First-principles data

Task: estimate the LDA result for Ru3W in #221.
Answer: density of states within about 0.2 eV of the Fermi level 0.853 states/eV per atom and mean Fermi velocity 5.165 10⁵ m/s

Task: estimate the vdW-DF2 result for Ga2Pt2La in #129.
Answer: density of states within about 0.2 eV of the Fermi level 0.743 states/eV per atom

Q: What does r²SCAN give for GaPdY in #189 (-1.6% biaxial strain in the (0001) plane) (remark: doubtful)?
A: The density of states within about 0.2 eV of the Fermi level is 0.647 states/eV per atom and the energy relative to the unstrained cell is 4.665 meV/atom.

Task: estimate the HSE06 result for Pt3TeSe3S2 in Cm (-4.5% biaxial strain in the (010) plane, other dimensions held).
Answer: density of states within about 0.2 eV of the Fermi level 0.097 states/eV per atom

Task: estimate the r²SCAN result for SnGe2S4Te2 in #8.
Answer: density of states within about 0.2 eV of the Fermi level 0.180 states/eV per atom

Q: What does r²SCAN give for Hf4Ga2GeC in P-3m1?
A: The density of states within about 0.2 eV of the Fermi level is 0.576 states/eV per atom.

Q: What does PBEsol give for B27 titanium monosilicide (+3.6% shear strain between [001] and [100])?
A: The density of states within about 0.2 eV of the Fermi level is 0.305 states/eV per atom, the energy relative to the unstrained cell is 6.017 meV/atom and the shear stress is 3.663 GPa.

Q: What does r2SCAN+D3(BJ) give for Au4TeSe5 in #87 (on the lattice of Ag4TeSe5)?
A: The density of states within about 0.2 eV of the Fermi level is 0.438 states/eV per atom.

Task: estimate the HSE06 result for Pt7Al in Fm-3m (at 6 GPa) (remark: doubtful).
Answer: density of states within about 0.2 eV of the Fermi level 0.842 states/eV per atom

Q: What does PBEsol give for AlV5 in #12 (on the lattice of Cr5Al)?
A: The density of states within about 0.2 eV of the Fermi level is 1.274 states/eV per atom.

Task: estimate the LAK result for nickel monosilicide (NiSi) in #59 (+1.2% shear strain between [100] and [001]).
Answer: density of states within about 0.2 eV of the Fermi level 0.253 states/eV per atom and mean Fermi velocity 6.118 10⁵ m/s

Q: What does HSE06 give for Hf5Mn4Co in P4/mmm (on the lattice of Hf5Ru4Co)?
A: The density of states within about 0.2 eV of the Fermi level is 0.482 states/eV per atom, the spin polarisation near the Fermi level is 0.66 % and the largest spin moment on one atom is 4.148 μB.